With ωB97M-V//ωB97X-D3(BJ), we obtain for the NSi₂H₆⁺ (rearranged structure) + AlCl₂⁻ ion-pair channel of electron collisions with AlCl₂(NSi₂H₆) in the gas phase (remark: not checked against measurements) a thermodynamic threshold energy at 0 K of 8.15 eV.